Computed values

With DD-PBE0 on HSE06 geometries, we obtain for the O_i–Au_Si complex in diamond cubic Si (charge 0, spin 1/2, about Cs symmetry, nucleus: Si with 1 O at 1.62 Å, 2 Si at 2.33 Å and 1 Au at 2.42 Å, 3.99 Å from the atom with the most spin) a net spin on the atom (in its Voronoi cell) of 0.012 electrons.

Calculations on an O atom (bonded to 3 In and 1 Zn; 2.98 Å from the defect) at interstitial H (charge -1; as a hydroxyl; nearest metals Zn at 2.6 Å, Zn at 2.7 Å, Zn at 2.8 Å, In at 2.9 Å and In at 3.3 Å) in amorphous InGaZnO4 (cooled at 270 K/ps) with r2SCAN (remark: not checked against measurements; a learned potential made the glass; metals trap two of the electrons, and in HSE06 such forms are almost never as stable as charge +1; includes a lasting rearrangement of the glass; without the cell's charged background, about 0.2 eV higher per unit of positive charge; with the core hole its sign may differ) yield an initial-state O 1s binding-energy shift (relative to its element's mean in the defect-free film) of 0.03 eV and an initial-state O 1s binding-energy shift (relative to the same atom without the defect) of -0.40 eV.